Calculated properties

Q: What does PBE0-D3(BJ)//ωB97X-D3(BJ) give for the gas-phase dissociative ionization e⁻ + Mg(EtCp)2 → Mg(EtCp) + EtCp⁺ + 2 e⁻ (remark: not checked against measurements; a ground state's spin is unsure)?
A: The thermodynamic threshold energy at 0 K is 11.10 eV.

Q: What does transition-state theory on HSE06-D3(BJ)//r2SCAN+rVV10 give for the reaction O-H* + Ru(EtCp)2 → O-Ru(EtCp)* + EtCpH (Ru(EtCp)2 = bis(ethylcyclopentadienyl)ruthenium) on a-InGaZnO4 (6.9 OH/nm²) (1.16 nm² slab cell, gas phase at 10 Pa) (remark: r2SCAN+rVV10 missed its lab check on sticking probabilities; one patch of a glass that a learned potential made; the slab has a lower form)?
A: The log10 of the rate constant of the reverse reaction in s⁻¹ at 250 °C is 7.8 and the log10 of the reactive uptake coefficient at 250 °C is -15.9.

Q: What does HISS give for a Ge dangling bond (backed by two Ge and one O) near the interface of HfO2 on Ge(001) (0.4 Å into the Ge from interface 2, the lower (001) face of Ge against HfO2, total charge +1, reaction: Ge-H + H in a bond of the channel → bare Ge + H2) (remark: one path at one site in one model; an end point may not be fully relaxed; may include a change elsewhere in the stack; the path dips below its start; not checked against measurements)?
A: The ΔEIS relative to a lone neutral dangling bond, H2 gas and a hole at Ev of Ge is -0.13 eV.

Q: What does PBE0-D3(BJ)//ωB97X-D3(BJ) give for the gas-phase dissociative electron attachment e⁻ + GaH2(OiPr) → GaH2⁻ + OiPr (remark: not checked against measurements)?
A: The thermodynamic threshold energy at 0 K is 2.77 eV.

Task: estimate the optB88-vdW//rev-vdW-DF2 result for AlI adsorbed on Al/Rh-terminated RhAl(110) (remark: the same calculation in rev-vdW-DF2 missed its lab check on binding energies).
Answer: harmonic free energy of adsorption at 10 Pa and 200 °C -1.79 eV, harmonic free energy of adsorption at 10 Pa and 300 °C -1.54 eV and harmonic free energy of adsorption at 10 Pa and 400 °C -1.30 eV

Task: estimate the PBEsol ΔSCF on r2SCAN geometries result for a Si-on-Ga substitution (Si_Ga) in β-gallium(III) oxide (C2/m) (charge +1, on the Ga site with 4 O at 1.84 to 1.87 Å, atom: O with 1 Si at 1.65 Å and 2 Ga at 1.89 to 2.07 Å, 1.7 Å from the defect) (remark: such values missed their lab check).
Answer: O 1s core-level shift relative to the same site in the perfect crystal 1.06 eV and O 1s XPS chemical shift vs. the mean of all oxygen sites in the defect-free crystal 1.17 eV

Q: What does optB88-vdW//rev-vdW-DF2 give for the reaction Mo(CH2CHCH2)Cp(CO)2* + O* → Mo(CH2CHCH)Cp(CO)2* + OH* on Mo(110) (remark: this method puts whole depositions too far uphill)?
A: The ΔEr (each adsorbed species calculated separately) is -0.02 eV.

Q: What does GGA-PBEsol give for P on Ru's site at the prismatic ⟨a⟩ edge dislocation in Ru (P63/mmc) (Burgers vector 1/3⟨11-20⟩, line along [0001], glide plane (1-100), one defect per 8.5 Å of line) (remark: the same calculation in r2SCAN missed its lab check in other metals)?
A: The segregation energy to the dislocation, sign chosen so that positive means attraction is 2.27 eV.

Q: What does rev-vdW-DF2 give for CH2NH(ads) on Al3Sc(111) with Al/Sc termination (remark: this method missed its lab check)?
A: The adsorbate binding energy (negative = attractive) is -2.11 eV and the formation energy E_f with respect to gaseous CH4, NH3 and H2 is 0.30 eV.

Task: estimate the GGA-PBEsol result for wurtzite AlN with In on 33.3% of the cation sites ((0001) film at -2% biaxial strain, one quasi-random Al32In16N48 cell) (remark: the same calculation in r2SCAN+rVV10 missed its lab check).
Answer: electromechanical coupling coefficient k_t² 2.8 %

Q: What does scalar-relativistic r2SCAN give for an isolated pair of neutral As and Kr atoms (lowest electronic state found, spin-unrestricted)?
A: The ⟨S²⟩ at 1.3 Å is 0.76, the ⟨S²⟩ at 1.4 Å is 0.76, the ⟨S²⟩ at 1.5 Å is 0.76, the ⟨S²⟩ at 1.6 Å is 0.76, the ⟨S²⟩ at 1.8 Å is 0.76 and the ⟨S²⟩ at 2 Å is 0.76.

Q: What does harmonic transition-state theory on rev-vdW-DF2 give for the AlH(CH3)2Cl + RuCl3 → Al(CH3)2Cl + RuHCl3 reaction with all species adsorbed on Al-terminated RuAl(100) (remark: this method missed its lab check on barriers; a bond is so stretched that an adsorbate may be little more than its pieces; the barrier may be far too high, as the path may not begin at the reactant's lowest pose)?
A: The log10 of the forward reaction rate per site in s⁻¹ at unit coverages and 200 °C is 3.1, the log10 of the forward reaction rate per site in s⁻¹ at unit coverages and 300 °C is 4.5 and the log10 of the forward reaction rate per site in s⁻¹ at unit coverages and 400 °C is 5.6.

Task: estimate the one-shot HSE06 on r2SCAN+rVV10 orbitals and geometries result for an isolated slab with 5 metal-atom layers built from bulk ferroelectric Pca21 Hf0.5Zr0.5O2 in the (111) orientation (polar axis c, Hf and Zr in alternate planes, with 1 × (O replaced by N on the positive face and O replaced by F on the negative face) per 45 Å² cell) (remark: this method missed its lab check; the k-mesh can miss a band edge).
Answer: ionization energy (IE) from the bulk VBM at the face with positive polarization charge 7.65 eV and bulk-referenced IP on the negative side of the polarization 7.90 eV

Q: What does ωB97M-V//r2SCAN+rVV10 give for the reaction O-H* + HfI4 → O-HfI3* + HI at a full inhibitor layer of trimethoxy(propyl)silane (bound by Si(nPr)(OMe)3 + H* → SiC5H13O2* + CH4O; 2.5 per nm²) on a-HfO2 (6.7 OH/nm²) (1.19 nm² surface unit cell) (remark: not checked against measurements; one patch of a glass that a learned potential made)?
A: The adsorbed-product state energy with respect to the isolated reactants is -1.30 eV.

Q: What does a collision-limit estimate on CCSD(T)//PBE0-D3(BJ) give for the gas-phase reaction AlEt3(PH3) → AlEt3 + PH3 (remark: not checked against measurements)?
A: The upper-bound log10 k(p→∞) at 200 °C, with k in s⁻¹ is 12.2.

Q: What does scalar-relativistic r2SCAN give for a two-atom system of uncharged Al and Ba in free space (lowest of the calculated electronic states)?
A: The ΔE from the lowest to the next-lowest electronic configuration found at R = 0.8 Å is 0.36 eV, the ΔE from the lowest to the next-lowest electronic configuration found at R = 0.9 Å is 0.48 eV, the ΔE from the lowest to the next-lowest electronic configuration found at R = 1 Å is 0.28 eV, the ΔE from the lowest to the next-lowest electronic configuration found at R = 1.1 Å is 0.30 eV, the ΔE from the lowest to the next-lowest electronic configuration found at R = 1.2 Å is 0.43 eV and the ΔE from the lowest to the next-lowest electronic configuration found at R = 1.3 Å is 0.25 eV.

Task: estimate the r2SCAN + T-matrix and Boltzmann transport result for a C-on-O substitution (C_O) in tetragonal germania (1 × 10²⁰ neutral defects per cubic centimeter) (remark: this method missed its lab check; the change in the bonds probably reaches beyond the atoms calculated).
Answer: in-plane (⊥ c) lattice thermal conductivity at 300 K 38.6 W/m-K and κL ∥ c at 300 K 61.8 W/m-K

Q: What does vdW-DF2 give for Hf(OiPr)4 adsorbed on bare TiN(100) (coverage 0.56 × 10¹⁴ cm⁻², molecular state)?
A: The shortest bond from adsorbate Hf to surface N is 2.01 Å.

Q: What does r²SCAN give for an O atom (bonded to 1 In and 2 Ga; 3.00 Å from the defect) at interstitial H (charge -1; as H on metal; nearest metals Ga at 1.5 Å, In at 3.0 Å, In at 3.0 Å, Ga at 3.1 Å and Ga at 3.2 Å) in amorphous In-Ga-O with In:Ga = 1:2 (remark: not checked against measurements; a learned potential made the glass; usually not the lowest form at this charge; without the cell's charged background, about 0.2 eV higher per unit of positive charge; with the core hole its sign may differ)?
A: The O 1s XPS binding energy shift (initial-state approximation) referenced to the mean of all O sites in the defect-free film is -0.19 eV and the initial-state ΔBE(O 1s) vs. the same atom without the defect is -0.21 eV.

Q: What does PBE0-D3(BJ) on r2SCAN+rVV10 geometries give for the reaction Si-CH3 + HF → Si-F + CH4 of one molecule with one Si-CH3 bond in porous OSG (SiCOH) with CH3/Si = 2/3 (Si27C18O45H54 cell) (representative scissile bond of 1.83 Å, attacked Si center bearing 3 O and 1 C, departing C bearing 3 H and 1 Si, angled 110°, 110° and 112° from that bond) (remark: not checked against measurements; the glass is a bond-switching model)?
A: The energy of the pre-reaction complex relative to the gas-phase molecule and the bare glass is -0.39 eV.

Task: estimate the B2GP-PLYP-D3(BJ)//ωB97X-D3(BJ) result for vapor-phase B(CO) splitting into one boron atom and CO (remark: not checked against measurements).
Answer: bond cleavage energy at 0 K 1.00 eV

Q: What does PBE0-D3(BJ)//ωB97X-D3(BJ) give for the gas-phase EI fragmentation CH2FO + e⁻ → [HCOF]⁺ + H + 2e⁻ (parent molecule: fluoromethoxy radical) (remark: not checked against measurements)?
A: The thermodynamic threshold energy at 0 K is 12.66 eV.

Task: estimate the r²SCAN result for an O atom (bonded to 3 In and 1 Ga; 3.90 Å from the defect) at an O vacancy holding one H (charge +1; as H on metal; the missing O was bonded to 2 In and 2 Zn; nearest metals Zn at 2.2 Å, In at 2.2 Å, Zn at 2.6 Å, Zn at 2.6 Å and In at 2.7 Å) in a-In–Ga–Zn–O with cation ratio In:Ga:Zn = 5:1:6 (remark: not checked against measurements; a learned potential made the glass; without the cell's charged background, about 0.2 eV higher per unit of positive charge; with the core hole its sign may differ).
Answer: O 1s XPS binding energy shift (initial-state approximation) referenced to the mean of all O sites in the defect-free film 0.07 eV and initial-state ΔBE(O 1s) vs. the same atom without the defect -0.02 eV

Task: estimate the RPBE//rev-vdW-DF2 result for Al(CH3CH(CH3)O)(C2H5)2(ad) → Al(C2H5)2(ad) + CH3CH(CH3)O(ad) on γ-TiAl(110) (Al termination) (remark: a reactant or product has no intact minimum).
Answer: activation energy (Ea) relative to the adsorbed reactant state 0.78 eV and ETS relative to the gas-phase reactant 0.17 eV